First-principles data

When a surface Ir atom (bonded to 9 Ir, and to N of the adsorbate; 0.1 Å above the adsorbate-free surface's top heavy atom; one of 2 alike) beside intact adsorbed NH2 on bare Ir(111) slab (coverage 0.98 per nm²) is calculated with r2SCAN ΔSCF on r2SCAN+rVV10 geometries, the E<sub>B</sub>(Ir 4f7/2) (E<sub>F</sub> = 0, calibrated to one experimental line) is 60.65 eV, the ΔBE(Ir 4f7/2) vs. the substrate peak is -0.16 eV, the initial-state Ir 4f7/2 chemical shift referenced to the substrate signal is -0.21 eV and the final-state contribution to the Ir 4f7/2 core-level shift relative to the substrate peak is 0.05 eV.